[PBE+D3(BJ)] ordered W0.5Mo0.5Se2 in Pmma, +0.5% biaxial strain in the (001) plane: lattice constant a = 12.82 Å, lattice constant b = 3.295 Å, lattice constant c = 5.673 Å, density = 8.253 g/cm³, mean distance to the nearest neighbour = 2.529 Å, shortest distance from Mo to its first shell of neighbours = 2.531 Å
[DFT (PBEsol)] Si5C3 in P-43m: lattice constant a = 4.646 Å, density = 2.923 g/cm³, mean distance to the nearest neighbour = 1.989 Å
[DFT (PBEsol)] LaNi2Si3 in P6/mmm, +0.8% biaxial strain in the (0001) plane: lattice constant a = 5.233 Å, lattice constant c = 3.794 Å, density = 6.286 g/cm³, mean distance to the nearest neighbour = 2.524 Å, shortest distance from La to its first shell of neighbours = 3.021 Å, longest distance from La to its first shell of neighbours = 3.232 Å
[PBE+U] Mn4OF6 in Ccce: lattice constant a = 10.28 Å, lattice constant b = 10.29 Å, lattice constant c = 5.234 Å